First-principles data

PBEsol run on Hf2Ti2AuZn (space group Cm, #8) finished: average volume per atom = 17.7 Å³ per atom
PBE run on HfTi2VO8 (space group Cm, #8) finished: average volume per atom = 12.8 Å³ per atom
SevenNet-0 (machine-learned potential) run on InPb (space group C2/m, #12) finished: average volume per atom = 30.1 Å³ per atom
SevenNet-l3i5 (machine-learned potential) run on TiIrO4 (space group Cmmm) finished: average volume per atom = 10.9 Å³ per atom